Computed values

DD-r2SCAN predicts that an Os substitutional on Ga in GaAs (spin-polarized, total moment 1 μB at charge state 0 and 2 μB at charge state -1) (remark: the spin is unsure; such values missed their lab check) has a vertical absorption energy for exciting an electron from the defect at charge -1 to the conduction band of 0.26 eV and an E_em^vert (h⁺ capture, initial q = -1) of 1.08 eV.
HSE06 predicts that the W–vacancy complex (W(In)–v(Zn)) in monoclinic InGaZnO4 in P2/m, No. 10 (cation-ordered structure, In site coordinated by 6 O, average distance 2.19 Å, total magnetic moment 0 μB for q = +1 and 1 μB for q = 0) (remark: such energies were too low in their lab check) has a vertical absorption energy for exciting an electron from the defect at charge 0 to the conduction band of 1.14 eV and an E_em^vert (h⁺ capture, initial q = 0) of 1.88 eV.
r2SCAN gives an In substitutional on Al in alpha-Al2O3 in R-3c, No. 167 (spin-polarized, total moment 1 μB at charge state -1 and 0 μB at charge state -2) (remark: one charge is never the lowest (negative U); such energies were too low in their lab check) a vertical absorption energy for exciting an electron from the defect at charge -2 to the conduction band of 1.92 eV and an E_em^vert (h⁺ capture, initial q = -2) of 5.23 eV.
HISS gives a C substitutional on La in hexagonal La2O3 (μ_tot(q = -1) = 0 μB, μ_tot(q = -2) = 1 μB, q = -1 in a metastable atomic configuration) (remark: it has rearranged away from the named sites; one charge is never the lowest (negative U); the same atoms are lower as another defect; such values missed their lab check) a vertical absorption energy for exciting an electron from the defect at charge -2 to the conduction band of 2.40 eV.
DD-r2SCAN predicts that the Al–N complex (Al(Ge)–N(Ge)) in Ge (spin-polarized, total moment 1 μB at charge state -1 and 0 μB at charge state -2) (remark: one charge is never the lowest (negative U); such values missed their lab check) has a vertical absorption energy for exciting an electron from the defect at charge -2 to the conduction band of 0.53 eV and an E_em^vert (h⁺ capture, initial q = -2) of 0.18 eV.
r2SCAN gives a Co substitutional on Y in C-type Y2O3 (Y site with 6 O ligands, mean bond length 2.28 Å, net spin moment 3 μB when the charge is +1 and 4 μB when it is 0, metastable geometry at charge +1) (remark: the same atoms are lower as another defect; the host also self-traps holes; such energies were too low in their lab check) a vertical optical ionization energy, hole to the valence band, initial charge state +1 of 1.77 eV.
HSE06 gives the Hf–Na complex (Hf(Si)–Na(i)) in α-quartz SiO2 (spin-polarized, total moment 0 μB at charge state +1 and 1 μB at charge state 0) (remark: one charge is never the lowest (negative U); such energies were too low in their lab check) a vertical absorption energy for exciting an electron from the defect at charge 0 to the conduction band of 2.59 eV and an E_em^vert (h⁺ capture, initial q = 0) of 5.23 eV.
HSE06 predicts that F on O's site next to interstitial H in HfZrO4 in Pc (on the O site with 1 Hf + 2 Zr neighbours at a mean 2.11 Å, net spin 0 μB at charge +2 and 1 μB at charge +1) (remark: one charge is never the lowest (negative U); the pair isn't bound at some charges; such energies were too low in their lab check) has a vertical absorption energy for exciting an electron from the defect at charge +1 to the conduction band of 1.57 eV.
HISS gives a P substitutional on Al in AlN (spin-polarized, total moment 0 μB at charge state 0 and 1 μB at charge state -1) (remark: one charge is never the lowest (negative U); such values missed their lab check) a vertical absorption energy for exciting an electron from the defect at charge -1 to the conduction band of 3.37 eV and an E_em^vert (h⁺ capture, initial q = -1) of 3.24 eV.
HISS gives a substitutional Se atom in cubic C in Fd-3m, No. 227 (μ_tot(q = -1) = 1 μB, μ_tot(q = -2) = 0 μB, q = -1 in a metastable atomic configuration) (remark: such values missed their lab check) a vertical absorption energy for exciting an electron from the defect at charge -2 to the conduction band of 1.26 eV and an E_em^vert (h⁺ capture, initial q = -2) of 4.76 eV.
DD-r2SCAN gives interstitial H in 2H-MoS2 in P63/mmc, No. 194 (spin-polarized, total moment 0 μB at charge state +1 and 1 μB at charge state 0) (remark: such values missed their lab check) a vertical absorption energy for exciting an electron from the defect at charge 0 to the conduction band of 1.17 eV and an E_em^vert (h⁺ capture, initial q = 0) of 0.19 eV.
HISS gives the Ba–Ta complex (Ba(Hf)–Ta(Hf)) in monoclinic HfO2 in P21/c, No. 14 (spin-polarized, total moment 0 μB at charge state +1 and 1 μB at charge state 0) (remark: a lower electronic state was found; one charge is never the lowest (negative U); the host also self-traps holes; such values missed their lab check) a vertical optical ionization energy, hole to the valence band, initial charge state +1 of 6.47 eV.